Experimentally, Ag (Fm-3m) has a mean surface energy of 1.1 J/m² (solid-vapour, at the melting point). When the 4H hexagonal silver(0001) surface (4.7 Å thick film) is calculated with SCC-DFTB (tight binding), the surface energy is 1.04 J/m².
When the trigonal CdSnMoO₆(11-20) surface [P312] (8.0 Å thick film) is calculated with revTPSS (remark: doubtful: it includes the strain energy of another functional's geometry), the surface energy is 0.90 J/m².